DFT results

formula & space group & theory & result \\
\hline
BaGa2SiN4 & I-42m & GGA-PBEsol & calculated energy band gap 0.20 eV \\
YCu3As2 & P-3m1 & r²SCAN & lowest optical phonon frequency at Γ (imaginary shown as negative) 76.60 1/cm \\